Simulation summary

* ZrZnInGa (Pmmm): r2SCAN meta-GGA elastic stiffness constant C$_{11}$ 186 GPa, elastic stiffness constant C$_{12}$ 59.9 GPa, elastic stiffness constant C$_{13}$ 56.8 GPa, elastic stiffness constant C$_{22}$ 193 GPa, elastic stiffness constant C$_{23}$ 63.7 GPa, elastic stiffness constant C$_{33}$ 176 GPa
* CaAgBi (P-62m): r²SCAN+rVV10 electronic DOS at the Fermi energy 0.005 per eV per atom
* Sc$_{2}$NS (P6$_{3}$/mmc): r2SCAN meta-GGA unscreened Drude ħω_p 3.84 eV, unscreened plasma energy (minimum over polarisation directions) 1.47 eV, lowest plasmon excitation energy 14.75 eV, solar energy absorption of an opaque layer 60 %, T$_{vis}$ of a 10 nm film 43 %, energy width ΔE of the hyperbolic window 0.66 eV
* CdO (P6$_{3}$/m): r2SCAN meta-GGA m* of holes parallel to the (001) plane 3.6 m₀, m$_{h}$* along c 0.38 m₀